First-principles data

Co (P6_3/mmc), freestanding 0.99 nm thick membrane with (0001) surface orientation, made, 5 monolayers; r2SCAN on rescaled PBEsol geometries (remark: a lower magnetic state may have been missed); maximum magnetic moment per atomic site 1.89 μ_B; minimum local magnetic moment (negative if antiparallel to the largest) 1.82 μ_B; Σμ_i over all atoms in the 5-atom cell 9.26 μ_B
Rh (Fm-3m), freestanding 0.67 nm thick membrane with (110) surface orientation, made, 5 atomic layers thick, top surface covered by an ordered fluorine overlayer at 9.8 atoms nm⁻²; PBEsol on rescaled r2SCAN geometries (remark: functionals differ widely on its moments); maximum magnetic moment per atomic site 0.00 μ_B
Os (P6_3/mmc), freestanding 3.09 nm thick membrane with (10-10) surface orientation, made, 26-atomic-layer slab, Os-terminated on both sides with an unrelaxed first interlayer spacing of 0.79 Å; PBEsol on rescaled r2SCAN geometries (remark: functionals differ widely on its moments); maximum magnetic moment per atomic site 0.00 μ_B